Calculated properties

Task: estimate the r²SCAN+rVV10 result for CsLaS4Ti [P212121, orthorhombic].
Answer: 3p-projected electron count per S site in the occupied bands 4.7 and normalized first moment of the occupied S 3p projected density of states about the VBM -1.43 eV

Q: What does r²SCAN give for Au5GeIn4 [P1, triclinic]?
A: The heat of formation is -0.16 eV per atom.